Within LDA, a neutral V_{Ba} center in ordered Ba₀.₅Sr₀.₅TiO₃ (P4mm, no. 99) (40-atom cell) (remark: doubtful: the moment doesn't fit the electron count, so bands are partly filled on this k-mesh) is found to have a net spin magnetization integrated over the cell of 0.605 μB and a largest atomic spin magnetic moment of 0.037 μB.
In₈O₁₁N (P1, no. 1) (middle pair) was studied in r²SCANh+D4, where its net spin magnetization integrated over the cell equals 2 μB and its largest atomic spin magnetic moment equals 0.697 μB.
An Au_{Be} center in ZnBeO₂ (I4̄2d, no. 122) (1 in 8) was studied in PBE+U, where its net spin magnetization integrated over the cell equals 1 μB and its largest atomic spin magnetic moment equals 0.334 μB.
A neutral V_{Ge} center (site 3 of 7) in ordered Si₀.₁₂₅Ge₀.₈₇₅ (P3m1, no. 156) (72-atom cell) was studied in r2SCAN (remark: doubtful), where its net spin magnetization integrated over the cell equals 0.250 μB and its largest atomic spin magnetic moment equals 0.053 μB.